| Crystal | Case | Functional | Remark | Result |
|---|---|---|---|---|
| gaseous GeH3(OH)⁺ | doublet, cation of: hydroxygermane | ωB97X-D3(BJ) | - | Ge Hirshfeld charge 0.63 e; lowest Hirshfeld charge of any monatomic H ligand on the Ge centre 0.03 e; highest Hirshfeld charge on a terminal H atom bonded to the central Ge 0.09 e; Hirshfeld charge on the OH ligand 0.20 e; Hirshfeld spin density on Ge 0.12; lowest net Hirshfeld spin on a single-atom hydrogen ligand of the germanium center 0.01 |
| gaseous Ge(OH)(OiPr) | name: hydroxo(isopropoxo)germanium | ωB97X-D3(BJ) | - | Ge Hirshfeld charge 0.38 e; Hirshfeld charge on the OH ligand -0.19 e; q$_{Hirshfeld}$(OiPr) -0.18 e |
| gaseous Ge(allyl)Me3⁺ | doublet, cation of: (allyl)trimethylgermane | ωB97X-D3(BJ) | - | Ge Hirshfeld charge 0.50 e; net Hirshfeld charge on the allyl ligand 0.46 e; q$_{Hirshfeld}$ per Me ligand 0.01 e; Hirshfeld spin density on Ge 0.11; Hirshfeld spin population on the allyl ligand 0.83; Hirshfeld spin population per CH3 ligand 0.01 |
| gaseous GeMe3(NCO)⁺ | doublet, cation of: (isocyanato)trimethylgermane | ωB97X-D3(BJ) | - | Ge Hirshfeld charge 0.60 e; least positive methyl ligand charge (Hirshfeld) 0.08 e; most positive Hirshfeld charge of an individual coordinated methyl group 0.30 e; Hirshfeld charge on the isocyanato ligand -0.07 e; Hirshfeld spin density on Ge 0.14; Hirshfeld spin population per methyl ligand (minimum value) 0.05 |
| gaseous GeBr2⁺ | doublet, cation of: dibromogermylene | ωB97X-D3(BJ) | - | Ge Hirshfeld charge 0.64 e; Hirshfeld net atomic charge on each bromine 0.18 e; Hirshfeld spin density on Ge 0.51; Hirshfeld ρ$_s$ per Br atom 0.24 |
| gaseous GeCl3(acac) | name: (acetylacetonato)trichlorogermane | ωB97X-D3(BJ) | - | Ge Hirshfeld charge 0.47 e; least positive chlorine partial atomic charge (Hirshfeld) -0.21 e; Hirshfeld charge of the most positive chlorine atom -0.15 e; Hirshfeld partial charge on the acetylacetonate (acac) group 0.05 e |
| gaseous GeH3F⁻ | doublet, anion of: fluorogermane | ωB97X-D3(BJ) | the ion is at best metastable | Ge Hirshfeld charge -0.11 e; least positive hydrogen partial atomic charge (Hirshfeld) -0.18 e; Hirshfeld charge of the most positive hydrogen atom -0.14 e; F Hirshfeld charge -0.43 e; Hirshfeld spin density on Ge 0.66; lowest Hirshfeld spin population on a single H atom 0.02 |
| gaseous GeH2(CF3)⁻ | singlet, anion of: dihydrido(trifluoromethyl)germanium | ωB97X-D3(BJ) | - | Ge Hirshfeld charge -0.29 e; Hirshfeld net atomic charge on each hydrogen -0.15 e; total Hirshfeld charge of the CF₃ fragment -0.42 e |
| gaseous GeClBr3⁺ | doublet, cation of: tribromochlorogermane | ωB97X-D3(BJ) | - | Ge Hirshfeld charge 0.42 e; Cl Hirshfeld charge 0.02 e; least positive bromine partial atomic charge (Hirshfeld) 0.10 e; Hirshfeld charge of the most positive bromine atom 0.23 e; Hirshfeld spin density on Ge 0.01; Hirshfeld spin density on Cl 0.00 |
| gaseous Ge(NCO)4⁻ | doublet, anion of: tetrakis(isocyanato)germane | ωB97X-D3(BJ) | - | Ge Hirshfeld charge 0.53 e; least positive Hirshfeld charge on one isocyanato ligand -0.43 e; most positive Hirshfeld charge on one isocyanato ligand -0.34 e; Hirshfeld spin density on Ge 0.51; lowest Hirshfeld spin population on one isocyanato ligand 0.04; highest Hirshfeld spin population on one isocyanato ligand 0.21 |
| gaseous GeH2(NCMe)⁻ | doublet, in loosely held pieces, anion of: (acetonitrile)dihydridogermanium | ωB97X-D3(BJ) | - | Ge Hirshfeld charge -0.54 e; Hirshfeld spin density on Ge 0.88 |
| gaseous GeMe2F⁺ | singlet, cation of: fluorodimethylgermanium | ωB97X-D3(BJ) | - | Ge Hirshfeld charge 0.83 e; q$_{Hirshfeld}$ per Me ligand 0.16 e; F Hirshfeld charge -0.16 e |
| gaseous GeHCl⁺ | doublet, cation of: chlorogermylene | ωB97X-D3(BJ) | - | Ge Hirshfeld charge 0.80 e; H Hirshfeld charge 0.08 e; Cl Hirshfeld charge 0.11 e; Hirshfeld spin density on Ge 0.64; Hirshfeld spin density on H 0.20; Hirshfeld spin density on Cl 0.16 |
| gaseous GeMe(OH)3 | name: trihydroxy(methyl)germane | ωB97X-D3(BJ) | - | Ge Hirshfeld charge 0.58 e; Hirshfeld charge of the methyl ligand -0.03 e; Hirshfeld q(OH) per ligand -0.19 e |
| gaseous GeBr4⁻ | doublet, anion of: germanium tetrabromide | ωB97X-D3(BJ) | - | Ge Hirshfeld charge 0.18 e; least positive bromine partial atomic charge (Hirshfeld) -0.34 e; Hirshfeld charge of the most positive bromine atom -0.26 e; Hirshfeld spin density on Ge 0.29; lowest Hirshfeld spin population on a single Br atom 0.10; highest Br Hirshfeld spin population 0.26 |
| gaseous GeH2I⁺ | singlet, cation of: iodogermyl radical | ωB97X-D3(BJ) | - | Ge Hirshfeld charge 0.65 e; Hirshfeld net atomic charge on each hydrogen 0.04 e; I Hirshfeld charge 0.27 e |
| gaseous GeH3(NMe2)⁺ | doublet, cation of: (dimethylamino)germane | ωB97X-D3(BJ) | - | Ge Hirshfeld charge 0.47 e; stockholder (Hirshfeld) charge on each H atom attached solely to the central Ge -0.01 e; Hirshfeld partial charge of the N(CH3)2 ligand 0.55 e; Hirshfeld spin density on Ge 0.03; Hirshfeld spin population of each monatomic H ligand on the central Ge 0.01; spin population (Hirshfeld) on N(CH3)2 0.95 |
| gaseous GeBrI2⁻ | singlet, anion of: bromodiiodogermyl radical | ωB97X-D3(BJ) | - | Ge Hirshfeld charge 0.02 e; Br Hirshfeld charge -0.33 e; Hirshfeld net atomic charge on each iodine -0.34 e |
| gaseous GeH2(iBu)⁺ | singlet, cation of: dihydrido(isobutyl)germanium | ωB97X-D3(BJ) | - | Ge Hirshfeld charge 0.63 e; stockholder (Hirshfeld) charge on each H atom attached solely to the central Ge 0.01 e; Hirshfeld charge on the isobutyl ligand 0.35 e |
| gaseous GeCl2(NCMe) | name: (acetonitrile)dichlorogermanium | ωB97X-D3(BJ) | - | Ge Hirshfeld charge 0.30 e; Hirshfeld net atomic charge on each chlorine -0.25 e; Hirshfeld charge on the acetonitrile ligand 0.20 e |
| gaseous GeH3(iPr) | name: isopropylgermane | ωB97X-D3(BJ) | - | Ge Hirshfeld charge 0.27 e; stockholder (Hirshfeld) charge on each H atom attached solely to the central Ge -0.07 e; Hirshfeld charge on the isopropyl group -0.06 e |
| gaseous GeMe(OMe)3 | name: trimethoxy(methyl)germane | ωB97X-D3(BJ) | - | Ge Hirshfeld charge 0.58 e; Hirshfeld charge of the methyl ligand -0.02 e; Hirshfeld charge summed over the atoms of a single methoxo ligand -0.19 e |
| gaseous GeCl2(NHMe2) | name: dichloro(dimethylamine)germanium | ωB97X-D3(BJ) | - | Ge Hirshfeld charge 0.22 e; Hirshfeld net atomic charge on each chlorine -0.26 e; Hirshfeld charge on the dimethylamine ligand 0.30 e |
| gaseous GeMe3(SMe) | name: (methanethiolato)trimethylgermane | ωB97X-D3(BJ) | - | Ge Hirshfeld charge 0.38 e; q$_{Hirshfeld}$ per Me ligand -0.07 e; Hirshfeld charge on the methanethiolato ligand -0.14 e |
| gaseous GeCl(OMe)⁺ | doublet, cation of: chloro(methoxo)germanium | ωB97X-D3(BJ) | - | Ge Hirshfeld charge 0.79 e; Cl Hirshfeld charge 0.09 e; Hirshfeld charge of the OMe group 0.12 e; Hirshfeld spin density on Ge 0.52; Hirshfeld spin density on Cl 0.20; methoxido ligand spin population from Hirshfeld analysis 0.28 |
| gaseous Ge(CH2Ph)Cl3⁺ | doublet, cation of: (benzyl)trichlorogermane | ωB97X-D3(BJ) | - | Ge Hirshfeld charge 0.45 e; Hirshfeld charge on the benzyl ligand 0.76 e; least positive chlorine partial atomic charge (Hirshfeld) -0.08 e; Hirshfeld charge of the most positive chlorine atom -0.05 e; Hirshfeld spin density on Ge 0.06; Hirshfeld spin population on the benzyl ligand 0.89 |